{"compound": "orthorhombic tungsten aluminum oxide (WAlO4)", "space_group": "Cmmm", "system": "Lu_W defect, 1 of 4 replaced", "method": "r²SCAN", "remark": "doubtful: the average over energy may be far from the value at the Fermi level itself, and can even change the other way", "density of states within about 0.4 eV of the Fermi level [states/eV per atom]": 0.124}
{"compound": "hexagonal lanthanum palladium silver germanide (La2PdAgGe2)", "space_group": "P-6m2", "method": "TASK", "density of states within about 0.4 eV of the Fermi level [states/eV per atom]": 0.508}
{"compound": "Ba3SnN", "space_group": "Pm-3m", "method": "HISS", "density of states within about 0.4 eV of the Fermi level [states/eV per atom]": 1.042}
{"compound": "L10 NbIr", "system": "Ni_Nb defect, 1 of 16 replaced", "method": "HSE", "density of states within about 0.4 eV of the Fermi level [states/eV per atom]": 0.525}
{"compound": "rhombohedral Mg-Au-Zn compound Mg3AuZn8", "space_group": "R3m", "system": "Ga_Zn defect (site 2 of 4), x_Ga = 12.5%", "method": "r²SCAN", "density of states within about 0.4 eV of the Fermi level [states/eV per atom]": 0.228}
{"compound": "tetragonal calcium platinum aluminum germanide (Ca2Pt3AlGe4)", "space_group": "P-4m2", "system": "Pt_Ge (q = 0) defect (site 3 of 3), 30 atoms/cell", "method": "GGA-PBEsol", "density of states within about 0.4 eV of the Fermi level [states/eV per atom]": 0.441}
{"compound": "trigonal niobium molybdenum aluminum nitride (Nb2MoAl3N6)", "space_group": "P3m1", "method": "optPBE-vdW", "density of states within about 0.4 eV of the Fermi level [states/eV per atom]": 0.498}
{"compound": "Rh5Pt", "space_group": "P-62m", "system": "neutral Pt vacancy, 36-atom cell", "method": "HSE", "density of states within about 0.4 eV of the Fermi level [states/eV per atom]": 1.243}
{"compound": "Cs2IrFCl5", "space_group": "I4mm", "system": "neutral F interstitial, 36-atom cell", "method": "r²SCAN", "remark": "doubtful: the cells may differ in a second way, such as a distortion that only some of them made, so their differences needn't come from the stated change", "density of states within about 0.4 eV of the Fermi level [states/eV per atom]": 0.360, "spin polarisation near the Fermi level [%]": -44.85}
{"compound": "cubic La-Fe compound LaFe2", "space_group": "Fd-3m", "system": "O_i (q = 0) defect, 24 atoms/cell", "method": "HSEsol", "density of states within about 0.4 eV of the Fermi level [states/eV per atom]": 0.540, "spin polarisation near the Fermi level [%]": -24.46, "largest spin moment on one atom [μB]": 2.862}
{"compound": "hexagonal TaNb6C2N5", "space_group": "P-6m2", "system": "Pb_Nb defect (site 1 of 3), x_Pb = 16.7%", "method": "TPSS", "density of states within about 0.4 eV of the Fermi level [states/eV per atom]": 0.394}
{"compound": "K2BaTa3O9", "space_group": "P-3m1", "system": "Zr substituting for Ta (site 2 of 2), 1 in 6", "method": "HSE", "density of states within about 0.4 eV of the Fermi level [states/eV per atom]": 0.112}
{"compound": "monoclinic WMo2Ge3Si3", "space_group": "Cm", "system": "V_Ge (q = 0) defect (next to 3 Mo, 5 Si and 2 W), 27 atoms/cell", "method": "HSE12s", "density of states within about 0.4 eV of the Fermi level [states/eV per atom]": 0.331}
{"compound": "Mg3Pt2Sn2", "space_group": "P63/mmc", "system": "Ag substituting for Mg (11-fold site), 1 in 18", "method": "GGA-PBEsol", "density of states within about 0.4 eV of the Fermi level [states/eV per atom]": 0.311}
{"compound": "monoclinic Y6Si2PTe3", "space_group": "C2/m", "method": "HSE", "density of states within about 0.4 eV of the Fermi level [states/eV per atom]": 0.202}
{"compound": "ε-W2C", "system": "Na_W defect, 1 of 18 replaced", "method": "r²SCAN+SOC", "density of states within about 0.4 eV of the Fermi level [states/eV per atom]": 0.438}
{"compound": "Mg7Au", "space_group": "Fm-3m", "system": "Cd substituting for Mg (next to 12 Mg), 1 in 56", "method": "MN12-SX", "remark": "doubtful", "density of states within about 0.4 eV of the Fermi level [states/eV per atom]": 0.374}
{"compound": "hexagonal Ag-Zn compound Ag4Zn3", "space_group": "P6/mmm", "method": "vdW-DF-C09", "density of states within about 0.4 eV of the Fermi level [states/eV per atom]": 0.320}
{"compound": "triclinic Ba-La-Ir compound BaLa8Ir4", "space_group": "P-1", "system": "La_i (q = 0) defect, 26 atoms/cell", "method": "HSE", "density of states within about 0.4 eV of the Fermi level [states/eV per atom]": 0.789}
{"compound": "triclinic SbGaTe3", "space_group": "P-1", "system": "Ga_Te (q = 0) defect (site 3 of 3), 30 atoms/cell", "method": "rVV10", "density of states within about 0.4 eV of the Fermi level [states/eV per atom]": 0.222}
{"compound": "monoclinic Pd-Ag-Zn compound Pd3AgZn", "space_group": "C2/m", "system": "V_Ag (q = 0) defect, 30 atoms/cell", "method": "r²SCAN", "density of states within about 0.4 eV of the Fermi level [states/eV per atom]": 0.437}
{"compound": "cubic lutetium iron copper oxide (LuFe4Cu3O12)", "space_group": "Im-3", "system": "V_Fe (q = 0) defect, 40 atoms/cell", "method": "GGA-PBEsol", "density of states within about 0.4 eV of the Fermi level [states/eV per atom]": 0.511, "spin polarisation near the Fermi level [%]": -36.52, "net spin moment of the cell [μB]": 11.75, "largest spin moment on one atom [μB]": 1.540}
{"compound": "tetragonal La-Pd-Au compound La5Pd2Au", "space_group": "I4/mcm", "method": "r²SCAN+SOC", "density of states within about 0.4 eV of the Fermi level [states/eV per atom]": 1.054}
{"compound": "tetragonal barium palladium gallium antimonide (Ba2Pd4GaSb3)", "space_group": "P-4m2", "system": "V_Sb (q = 0) defect (4-fold site), 30 atoms/cell", "method": "MVS", "density of states within about 0.4 eV of the Fermi level [states/eV per atom]": 0.565}